DFT results

Ti2Al in P63/mmc
functional: DFT-PBEsol
electronic density of states near the Fermi level (within about 0.2 eV): 1.127 states/eV per atom

La6As3P in Cm, no. 8, +0.5% uniaxial strain along [100]
functional: DFT-PBEsol
electronic density of states near the Fermi level (within about 0.2 eV): 0.904 states/eV per atom
strain energy E_s: 0.126 meV atom⁻¹
uniaxial stress (tension positive): 0.203 GPa